With r2SCAN, we obtain for CaRhP in I4$_1$md an imaginary part of the dielectric constant due to interband transitions at 0.5 eV of 53, an imaginary part of the dielectric constant due to interband transitions at 0.75 eV of 27, an imaginary part of the dielectric constant due to interband transitions at 1 eV of 23, an imaginary part of the dielectric constant due to interband transitions at 1.25 eV of 27, an imaginary part of the dielectric constant due to interband transitions at 1.5 eV of 24 and an imaginary part of the dielectric constant due to interband transitions at 2 eV of 15.
Calculations on Y3Cu2Zn9 in Immm with r2SCAN yield an imaginary part of the dielectric constant due to interband transitions at 0.5 eV of 85, an imaginary part of the dielectric constant due to interband transitions at 0.75 eV of 61, an imaginary part of the dielectric constant due to interband transitions at 1 eV of 47, an imaginary part of the dielectric constant due to interband transitions at 1.25 eV of 36, an imaginary part of the dielectric constant due to interband transitions at 1.5 eV of 27 and an imaginary part of the dielectric constant due to interband transitions at 2 eV of 17.
Calculations on PdAg$_2$Au in I4/mmm with r2SCAN yield an imaginary part of the dielectric constant due to interband transitions at 3 eV of 9.6 and an imaginary part of the dielectric constant due to interband transitions at 5 eV of 4.4.
Calculations on Ca$_2$CuAg in Amm2 with r2SCAN yield an imaginary part of the dielectric constant due to interband transitions at 0.5 eV of 35, an imaginary part of the dielectric constant due to interband transitions at 0.75 eV of 44, an imaginary part of the dielectric constant due to interband transitions at 1 eV of 25, an imaginary part of the dielectric constant due to interband transitions at 1.25 eV of 15, an imaginary part of the dielectric constant due to interband transitions at 1.5 eV of 12 and an imaginary part of the dielectric constant due to interband transitions at 2 eV of 11.
With r2SCAN, we obtain for CaAgTl in P$\bar{6}$m2 an imaginary part of the dielectric constant due to interband transitions at 0.5 eV of 28, an imaginary part of the dielectric constant due to interband transitions at 0.75 eV of 12, an imaginary part of the dielectric constant due to interband transitions at 1 eV of 19, an imaginary part of the dielectric constant due to interband transitions at 1.25 eV of 13, an imaginary part of the dielectric constant due to interband transitions at 1.5 eV of 28 and an imaginary part of the dielectric constant due to interband transitions at 2 eV of 14.
With r2SCAN, we obtain for La$_2$Zr$_3$Zn$_2$ in R3m an imaginary part of the dielectric constant due to interband transitions at 3 eV of 15 and an imaginary part of the dielectric constant due to interband transitions at 5 eV of 6.4.
Calculations on Ta4Ga2C in Pbam with r2SCAN yield an imaginary part of the dielectric constant due to interband transitions at 3 eV of 17 and an imaginary part of the dielectric constant due to interband transitions at 5 eV of 11.
Calculations on Ag$_5$ZnAl$_2$ in Pbam with r2SCAN yield an imaginary part of the dielectric constant due to interband transitions at 3 eV of 8.8 and an imaginary part of the dielectric constant due to interband transitions at 5 eV of 3.1.
With r2SCAN, we obtain for Co$_2$TaAl in P4/mmm an imaginary part of the dielectric constant due to interband transitions at 0.5 eV of 28, an imaginary part of the dielectric constant due to interband transitions at 0.75 eV of 20, an imaginary part of the dielectric constant due to interband transitions at 1 eV of 15, an imaginary part of the dielectric constant due to interband transitions at 1.25 eV of 12, an imaginary part of the dielectric constant due to interband transitions at 1.5 eV of 15 and an imaginary part of the dielectric constant due to interband transitions at 2 eV of 16.
With r2SCAN, we obtain for HfB12 in Fm-3m an imaginary part of the dielectric constant due to interband transitions at 3 eV of 7.3 and an imaginary part of the dielectric constant due to interband transitions at 5 eV of 11.
Calculations on Pd4Au3 in C2/m with r2SCAN yield an imaginary part of the dielectric constant due to interband transitions at 0.5 eV of 72, an imaginary part of the dielectric constant due to interband transitions at 0.75 eV of 48, an imaginary part of the dielectric constant due to interband transitions at 1 eV of 36, an imaginary part of the dielectric constant due to interband transitions at 1.25 eV of 30, an imaginary part of the dielectric constant due to interband transitions at 1.5 eV of 25 and an imaginary part of the dielectric constant due to interband transitions at 2 eV of 18.
Calculations on Pd$_2$Pt$_4$Cu in C2/m with r2SCAN yield an imaginary part of the dielectric constant due to interband transitions at 3 eV of 11 and an imaginary part of the dielectric constant due to interband transitions at 5 eV of 4.6.
Calculations on PtAu in R-3m with r2SCAN yield an imaginary part of the dielectric constant due to interband transitions at 0.5 eV of 54, an imaginary part of the dielectric constant due to interband transitions at 0.75 eV of 47, an imaginary part of the dielectric constant due to interband transitions at 1 eV of 33, an imaginary part of the dielectric constant due to interband transitions at 1.25 eV of 25, an imaginary part of the dielectric constant due to interband transitions at 1.5 eV of 21 and an imaginary part of the dielectric constant due to interband transitions at 2 eV of 20.
Calculations on CaIrZnAl in Cmc2$_1$ with r2SCAN yield an imaginary part of the dielectric constant due to interband transitions at 0.5 eV of 60, an imaginary part of the dielectric constant due to interband transitions at 0.75 eV of 44, an imaginary part of the dielectric constant due to interband transitions at 1 eV of 27, an imaginary part of the dielectric constant due to interband transitions at 1.25 eV of 22, an imaginary part of the dielectric constant due to interband transitions at 1.5 eV of 19 and an imaginary part of the dielectric constant due to interband transitions at 2 eV of 18.
With r2SCAN+rVV10, we obtain for cubic perovskite CsHgCl$_3$ an imaginary part of the dielectric constant due to interband transitions at 3 eV of 1.2 and an imaginary part of the dielectric constant due to interband transitions at 5 eV of 1.9.
With r2SCAN, we obtain for MgRu6P4 in P-6m2 an imaginary part of the dielectric constant due to interband transitions at 3 eV of 14 and an imaginary part of the dielectric constant due to interband transitions at 5 eV of 13.
Calculations on CoTh$_2$Br$_2$ in C2/m with r2SCAN+rVV10 yield an imaginary part of the dielectric constant due to interband transitions at 0.5 eV of 7.6, an imaginary part of the dielectric constant due to interband transitions at 0.75 eV of 13, an imaginary part of the dielectric constant due to interband transitions at 1 eV of 10, an imaginary part of the dielectric constant due to interband transitions at 1.25 eV of 6.1, an imaginary part of the dielectric constant due to interband transitions at 1.5 eV of 6.9 and an imaginary part of the dielectric constant due to interband transitions at 2 eV of 5.8.
With r2SCAN, we obtain for Hf$_6$PdSb$_2$ in P$\bar{6}$2m an imaginary part of the dielectric constant due to interband transitions at 3 eV of 14 and an imaginary part of the dielectric constant due to interband transitions at 5 eV of 11.
With r2SCAN, we obtain for La$_2$AgZn$_{16}$ in R3m an imaginary part of the dielectric constant due to interband transitions at 0.5 eV of 109, an imaginary part of the dielectric constant due to interband transitions at 0.75 eV of 59, an imaginary part of the dielectric constant due to interband transitions at 1 eV of 45, an imaginary part of the dielectric constant due to interband transitions at 1.25 eV of 39, an imaginary part of the dielectric constant due to interband transitions at 1.5 eV of 35 and an imaginary part of the dielectric constant due to interband transitions at 2 eV of 31.
With r2SCAN, we obtain for TaNiPd2 in I4/mmm an imaginary part of the dielectric constant due to interband transitions at 0.5 eV of 1.2, an imaginary part of the dielectric constant due to interband transitions at 0.75 eV of 14, an imaginary part of the dielectric constant due to interband transitions at 1 eV of 21, an imaginary part of the dielectric constant due to interband transitions at 1.25 eV of 21, an imaginary part of the dielectric constant due to interband transitions at 1.5 eV of 24 and an imaginary part of the dielectric constant due to interband transitions at 2 eV of 31.
Calculations on MgZrSb in I4/mmm with r2SCAN yield an imaginary part of the dielectric constant due to interband transitions at 3 eV of 13 and an imaginary part of the dielectric constant due to interband transitions at 5 eV of 12.
Calculations on TaWIr$_2$ in Pmma with r2SCAN yield an imaginary part of the dielectric constant due to interband transitions at 3 eV of 26 and an imaginary part of the dielectric constant due to interband transitions at 5 eV of 15.
Calculations on IrPtZn2 in P4/mmm with r2SCAN yield an imaginary part of the dielectric constant due to interband transitions at 3 eV of 13 and an imaginary part of the dielectric constant due to interband transitions at 5 eV of 5.4.
With r2SCAN, we obtain for Cu2Al in Cmcm an imaginary part of the dielectric constant due to interband transitions at 0.5 eV of 38, an imaginary part of the dielectric constant due to interband transitions at 0.75 eV of 23, an imaginary part of the dielectric constant due to interband transitions at 1 eV of 12, an imaginary part of the dielectric constant due to interband transitions at 1.25 eV of 7.4, an imaginary part of the dielectric constant due to interband transitions at 1.5 eV of 7.0 and an imaginary part of the dielectric constant due to interband transitions at 2 eV of 10.